| Formula | System | Theory | Result |
|---|---|---|---|
| cyclo[C(CC)CCHCHCH] adsorbed on Al/Ru-terminated RuAl(110) | - | rev-vdW-DF2 | shortest bond from adsorbate C to surface Ru 1.92 Å; shortest bond from adsorbate C to surface Al 2.15 Å; longest C-C bond length within the adsorbate 1.50 Å |
| C$_2$H$_5$ adsorbed on Ru(0001) already carrying 5.9 Cl adatoms per square nanometre | 1.02 nm² cell | rev-vdW-DF2 | shortest bond from adsorbate C to surface Ru 2.17 Å; longest C-H bond length within the adsorbate 1.11 Å; C-C bond length within the adsorbate 1.52 Å |